## ordered W0.5Mo0.5Te2 in P2_1/m
PBE+D3(BJ) results
shortest distance from W to its first shell of neighbours: 2.716 Å
longest distance from W to its first shell of neighbours: 2.848 Å

## Cl6PbSi in C2, uniaxial ε_[100] = +2.4%, ε⊥ = 0
MACE-MPA-0+D3(BJ) (machine-learned potential) results
energy relative to the unstrained cell: 1.081 meV/atom
uniaxial stress, positive in tension: 0.489 GPa

## β-beryllia
PBE+D3(BJ) results
calculated band gap: 7.29 eV
experiment: BeO (P63mc): band gap 10.6 eV

## BiF12K2Sb in Cmmm, under uniaxial strain of +1.5% in the [100] direction
DFT-PBEsol results
volume: 17.7 Å³ per atom